Compound & Space group & Case & Method & ²⁵Mg nuclear quadrupole coupling constant [MHz] & Voronoi spin population of the atom [electrons] \\
\hline
MgO & Fm-3m & N on O's site, charge 0, spin 1/2, about D3d symmetry, nucleus: Mg with 5 O at 2.07 to 2.12 Å and 1 N at 2.14 Å, 2.14 Å from the atom with the most spin, mean of 6 alike & PBEsol on HSE06 geometries & -3.10 & 0.009 \\